Calculations on an O atom (neighbours Ga at 1.83 Å (which has 4 O), Zn at 2.05 Å (5 O), Zn at 2.20 Å (5 O), In at 2.27 Å (6 O); 3.55 Å from the defect) at an O vacancy (charge +2; the missing O was bonded to 1 In, 2 Ga and 1 Zn; nearest metals In at 2.4 Å, Ga at 2.5 Å, Zn at 2.5 Å, Ga at 2.7 Å and Ga at 3.3 Å) in underdense amorphous InGaZnO4 of density 5.53 g/cm³ (1 eV line broadening, absolute energy scale set by the measured peak of ZnO) with r2SCAN with half a core hole (remark: such values missed their lab check; a learned potential made the glass) yield an O K-edge absorption onset at a cross section of 0.25 Mb of 531.67 eV, a centroid energy of the O K-edge absorption spectrum between 528 and 548 eV of 538.91 eV, a 1st peak energy in O K-XANES (of 3 peaks) of 534.0 eV, a hν at the 2nd of 3 O K-edge absorption maxima of 536.4 eV and a hν at O K-edge XAS peak 3 of 3 of 540.9 eV.
Calculations on an extra Cu atom in borophosphosilicate glass with 3 B and 2 P per 14 Si (E_F at midgap) with r2SCAN+rVV10 on r2SCAN geometries (remark: not checked against measurements; the glass is a bond-switching model) yield a q of the most stable charge state of 1 e.
Calculations on OH-terminated α-cristobalite SiO2(101) (4.9 single Si-OH per nm²) after uptake of 0.6 HCl per nm² (1.63 nm^2 surface supercell) with r2SCAN+rVV10 yield a pre-modification mean Bader charge, lifted surface O bonded to 1 added H of -1.46 e and an average Bader atomic charge after the modification, for lifted surface O bonded to 1 of the added H of -1.19 e.
Calculations on N on O's site next to N on O's site in β-Ga2O3 in C2/m (charge -1, spin 1/2, on the O site with 3 Ga at a mean 1.87 Å and the O site with 3 Ga at a mean 1.87 Å, about C2h symmetry, nucleus: O with 4 Ga at 1.88 to 2.15 Å, 2.88 Å from the atom with the most spin, mean of 4 alike) with HSE06 hybrid DFT (remark: this charge is never the stable one) yield a ¹⁷O HFC principal value A_ii (lowest in magnitude) of 4.19 MHz, an intermediate-magnitude principal value of the ¹⁷O hyperfine tensor of 4.58 MHz, a ¹⁷O HFC principal value A_ii (greatest in magnitude) of 4.92 MHz and a core-polarization contribution to the ¹⁷O isotropic hyperfine coupling constant of -0.25 MHz.
With r2SCAN+rVV10//rev-vdW-DF2, we obtain for the reaction Ru(chd)(CO)* → Ru(chd)* + CO* on Ru(10-11) (chd: 1,3-cyclohexadiene) (remark: the same calculation in rev-vdW-DF2 missed its lab check; the barrier may be far too high, as the path may not begin at the reactant's lowest pose) an intrinsic activation energy of the surface step, from the adsorbed reactant of 0.99 eV.
With r2SCAN+rVV10, we obtain for a vacuum-separated HfO2 (001) slab containing 4 cation planes and constructed from the tetragonal structure (space group P42/nmc) (both surfaces with 2 × (2 F in place of one O) per 25 Å² cell each, indexed to a 3.6 Å × 3.6 Å × 5.2 Å cell) (remark: not checked against measurements; the film left that phase as it relaxed, and what it became depends on the search) an out-of-plane distance between metal-ion layers 1 and 2, numbered from each free surface and averaged over the two of 2.550 angstrom and an out-of-plane distance between metal-ion layers 2 and 3, numbered from each free surface and averaged over the two of 2.524 angstrom.
Calculations on the reaction Ru(EtCp)2 → C14H17Ru* + H* (by C-H scission, on the surface's metal atoms; Ru(EtCp)2 = bis(ethylcyclopentadienyl)ruthenium) on clean (100)-oriented TiN surface (surface cell area 1.16 nm², p = 10 Pa) with transition-state theory on r2SCAN+rVV10 (remark: this method missed its lab check on sticking probabilities; assumes that the H is carried off; crowded by its periodic images; its electronic state is in doubt) yield a log10(r_net / s⁻¹) per site at 150 °C, competing reactions neglected of -3.4, a log10(r_net / s⁻¹) per site at 250 °C, competing reactions neglected of -2.9, a log10(r_net / s⁻¹) per site at 350 °C, competing reactions neglected of -2.6 and a log10(r_net / s⁻¹) per site at 450 °C, competing reactions neglected of -2.3.
Calculations on the gas-phase reaction CBr → C + Br with ωB97M(2)//PBE0-D3(BJ) yield a DH_298 (bond dissociation enthalpy) of 323.0 kJ/mol.
With r2SCAN + T-matrix and Boltzmann transport, we obtain for a vacancy on O's site in wurtzite BeO in P63mc (neutral, 1e20 defects/cm³, averaged over directions) (remark: this method missed its lab check; a lower structure may have been missed; this charge state may not be the stable one) a relative reduction in κ_ph (300 K) of 36 % and a thermal resistivity increment ΔW (300 K) of 1.6 m K/kW.
With rev-vdW-DF2, we obtain for an ordered monolayer of the thiol C8H18S (R-SH → RS* + H*, R = octyl, H* on a surface anion) on bare α-Al2O3(0001) (2.56 molecules per nm², 1 per cell) a number of gauche defects in the tails of 0 per cell, an average number of bonds to the surface of 1 per molecule and a d(S_mol–Al_surf) of 2.21 angstrom.
Calculations on the gas-phase dissociation CuCl(py) → Cu(py) + Cl (py: pyridine) with r2SCAN-D4//ωB97X-D3(BJ) (remark: not checked against measurements) yield a bond strength (BDE, 0 K) of 5.09 eV.
With GGA-PBEsol, we obtain for Zr on Cu's site at the 1/2⟨110⟩ edge dislocation in Cu in Fm-3m (Burgers vector 1/2⟨110⟩, line along ⟨112⟩, glide plane (111), one defect per 8.7 Å of line) a shortest interatomic distance to Zr at the core of 2.58 angstrom, a Löwdin atomic charge of Zr at the dislocation core of -0.49 e, a distance from the dislocation core center to the most stable site of 4.3 angstrom and an excess Voronoi volume of the lowest-energy site, evaluated in the undecorated dislocation core of 5.9 %.
Calculations on a tin-vacancy complex (SnCo–VCo) in hcp Co in P63/mmc, No. 194 (most stable configuration on the diffusion path) with RPBE (remark: a rival form or path lies close; this method missed its lab check) yield a minimum principal component of the elastic dipole tensor (positive = expansive) of 3.4 eV, an intermediate eigenvalue of the elastic dipole tensor (positive for lattice expansion) of 8.9 eV and a maximum eigenvalue of the elastic dipole tensor P_ij (positive = expansive) of 8.9 eV.
With HSE06 ΔSCF on r2SCAN+rVV10 geometries, we obtain for an O atom (in O3Ru; bonded to Ru, and to 2 Si of the surface; one of 2 alike) of reacted RuO4 (split into O2Ru (on Si) and 2 × O (on Si)) on Si(100)-(2×1), with one H on each dimer atom (coverage 0.85 per nm²) (remark: not checked against measurements; other products may be lower) an O 1s XPS chemical shift referenced to the O atom bonded to Ru in the free RuO4 molecule of -3.19 eV.
With HISS, we obtain for a silicon-on-nitrogen substitution (SiN) in wurtzite AlN (total magnetic moment 1 μB for q = 0 and 0 μB for q = -1) a configuration-coordinate difference ΔQ between the q = 0 and q = -1 equilibrium geometries of 1.33 amu^½ Å and a maximum ionic displacement between the 0 and -1 charge states of 0.11 angstrom.
With transition-state theory on optB88-vdW//r2SCAN+rVV10, we obtain for the reaction HfCp(NMe2)3 → Hf(C5H5)(NMe2)2* + NMe2* (HfCp(NMe2)3 = (cyclopentadienyl)tris(dimethylamido)hafnium) at a full inhibitor layer of HCOOH (bound by HCOOH → CHO2* + ½ H2; 7.4 per nm²), less one molecule per cell, on W(110) (clean surface) (surface cell area 1.48 nm², p = 10 Pa) (remark: not checked against measurements; from a constrained structure, not a true saddle; the final products' energy is unknown; the inhibitors move aside, over an unknown barrier; with estimated vibrations) a log10(r_net / s⁻¹) per site at 150 °C, competing reactions neglected of -38.9, a log10(r_net / s⁻¹) per site at 250 °C, competing reactions neglected of -32.8 and a log10(r_net / s⁻¹) per site at 350 °C, competing reactions neglected of -28.7.